First-principles data

Sc6Ni2Ge (space group Immm) by r²SCAN → average partial charge on scandium by Bader partitioning 1.14 e, average partial charge on nickel by Bader partitioning -2.24 e, average partial charge on germanium by Bader partitioning -2.35 e
LaPuH2Cl4 (space group P-6m2) by r2SCAN+rVV10 → distance to the convex hull 40 meV atom⁻¹, atomization energy per atom 4.25 eV atom⁻¹, crystallographic density Dx 5.02 g cm⁻³, E_form (SOC) -2.006 eV atom⁻¹
Sc₄Co₂Ga₅ (space group P2/m, #10) by r²SCAN → plasma frequency 3.81 eV, square root of the mean-square Fermi velocity 4.34 ×10⁵ m/s, ρ0λ product 16.5 ×10⁻¹⁶ Ω m², smallest intraband plasma frequency 2.72 eV, plasma frequency along the direction where it is highest 5.15 eV, ρ × λ (best axis) 9.48 ×10⁻¹⁶ Ω m²
Ca₂Ag₃ (space group R-3m, #166) by r²SCAN → luminous transmittance of a 10 nm thick film 44 %, width of the hyperbolic frequency range 0.00 eV, average interband contribution to Im(ε) in the 800–2500 nm range 31